Task: estimate the r²SCAN+U result for V7O8 (Amm2, #38).
Answer: volume 10.4 Å³/atom